Simulation summary

HSE06 hybrid DFT predicts that a Fe interstitial in GaN (charge +3, spin 5/2, about C3v symmetry, nucleus: Fe with 3 N at 1.94 Å and 6 Ga at 2.43 to 2.54 Å, part of the defect and with the most spin) (remark: transition-metal guests' couplings missed their lab check; the orbital term is left out, and may be large) has a principal ⁵⁷Fe hyperfine value (smallest in size) of -13.5 MHz, a principal ⁵⁷Fe hyperfine value (middle in size) of -13.5 MHz, a principal ⁵⁷Fe hyperfine value (largest in size) of -14.9 MHz and a core-polarization part of the isotropic ⁵⁷Fe hyperfine coupling of -25.3 MHz. harmonic transition-state theory on r²SCAN+rVV10//rev-vdW-DF2 gives the reaction Al(CH3)3* + TiF4* → Al(CH3)3F* + TiF3* on Al-terminated γ-TiAl(110) (remark: the same calculation in rev-vdW-DF2 missed its lab check on barriers; the energy of spin polarization is rev-vdW-DF2's; a much lower path may exist; only an estimate, as no saddle converged; the slab's lower magnetic state isn't used; further bonds break past the saddle) a log10 of the forward rate constant in s⁻¹ (200 °C, per site at unit coverages) of -8.0, a log10 of the forward rate constant in s⁻¹ (300 °C, per site at unit coverages) of -4.3, a log10 of the forward rate constant in s⁻¹ (400 °C, per site at unit coverages) of -1.8 and a log10 of the backward rate constant in s⁻¹ (300 °C, per site at unit coverages) of 2.7. r²SCAN+rVV10 predicts that Si-doped monoclinic HfO₂ (P21/c) with 6.25% of cation sites substituted (film constrained in plane to the (111) net of the polar phase, biaxially strained by +3%, own lowest-energy orientation, alloy modeled by one Hf₃₀Si₂O₆₄ SQS) (remark: not checked against measurements) has a mean static permittivity (at fixed strain) of 18.6, a static permittivity normal to the film (at fixed strain, with its long axis at about 55° to the film's normal, its twofold axis at about 55° to the film's normal and the normal within its obtuse angle) of 18.7, a mean optical permittivity of 4.60, a lowest principal static permittivity (at fixed strain) of 15.4, a middle principal static permittivity (at fixed strain) of 19.8 and a highest principal static permittivity (at fixed strain) of 20.8. LAK on r²SCAN geometries predicts that an In atom (bonded to 6 O; 3.58 Å from the defect) at interstitial H (charge +1; as a hydroxyl; nearest metals Ga at 2.6 Å, In at 2.6 Å, Ga at 2.7 Å, In at 2.8 Å and In at 3.0 Å) in amorphous In-Ga-Zn oxide (In:Ga:Zn = 2:3:1) (remark: such values missed their lab check, which had only other elements; a learned potential made the glass) has a quadrupole coupling C_Q of ¹¹⁵In of 208 MHz. r²SCAN+rVV10//rev-vdW-DF2 gives the reaction MoI* → Mo* + I* on Mo/N-terminated β-Mo2N(001) (remark: the same calculation in rev-vdW-DF2 missed its lab check) an activation barrier from the adsorbed reactant of 0.17 eV. HSE06 hybrid DFT predicts that a W atom occupying an Al lattice site in AlAs (atoms exchanged with reservoirs of the pure elements) (remark: a hybrid suits this metal reservoir poorly; not checked against measurements) has a formation energy with Fermi level in mid gap of 4.01 eV, a most stable charge with Fermi level in mid gap of 1 e, a formation energy with Fermi level at valence band top (charge +1) of 2.96 eV, a formation energy with Fermi level at valence band top (charge 0) of 4.31 eV and a formation energy with Fermi level at valence band top (charge -1) of 6.22 eV. r²SCAN + defect scattering theory gives interstitial Lu in LuSi (Cmcm) (remark: not checked against measurements) a residual resistivity in the dilute limit (averaged over directions) of 38.8 μΩ cm per at.%, a residual resistivity in the dilute limit (along a) of 66.7 μΩ cm per at.%, a residual resistivity in the dilute limit (along b) of 39.3 μΩ cm per at.% and a residual resistivity in the dilute limit (along c) of 10.5 μΩ cm per at.%. r2SCAN meta-GGA predicts that tetragonal (P42/nmc) ZrO2 with Mg on 3.12% of the cation sites and Mo on 3.12% of the cation sites (stress-free, one quasi-random Zr30MgMoO64 cell) (remark: not checked against measurements) has a calculated band gap (counting any defect levels) of 2.65 eV. PBE0-D3(BJ)//ωB97X-D3(BJ) predicts that the gas-phase electron-impact dissociative ionization e + Ru(CO)(N₂) → Ru(CO)⁺ + N₂ + 2e (remark: not checked against measurements) has a thermochemical threshold energy at 0 K of 8.55 eV. RPBE//rev-vdW-DF2 gives the elementary step CH₂N* → CH₂* + N* on the Si-terminated (210) surface of TiSi (cell with b < c < a) (remark: not checked against measurements) a reaction energy (each species adsorbed separately) of -0.28 eV. scalar-relativistic r²SCAN predicts that the germanium–bromine neutral-atom pair in isolation (lowest electronic state found, unrestricted calculation) has a net number of unpaired spins (0.6 Å apart) of 3, a net number of unpaired spins (0.7 Å apart) of 1, a net number of unpaired spins (0.8 Å apart) of 1, a net number of unpaired spins (0.9 Å apart) of 1, a net number of unpaired spins (1 Å apart) of 1 and a net number of unpaired spins (1.1 Å apart) of 1. HSE06 on r²SCAN geometries predicts that a Ga atom (neighbours O at 1.83, 1.85 and 1.89 Å; H at 2.00 Å; nearest metal Ga at 3.06 Å; 1.64 Å from the defect) at an O vacancy holding one H (charge 0; as H on metal; the missing O was bonded to 3 Ga; nearest metals Ga at 1.6 Å, Ga at 2.1 Å, Ga at 2.1 Å, Zn at 3.4 Å and Ga at 3.5 Å) in amorphous ternary oxide containing gallium and zinc in a mole ratio of 2 to 1 (remark: a learned potential made the glass; this form is never the stable one in HSE06) has a net s spin on the atom (in its PAW sphere) of 0.056 electrons, a net p spin on the atom (in its PAW sphere) of 0.062 electrons and a net d spin on the atom (in its PAW sphere) of 0.010 electrons.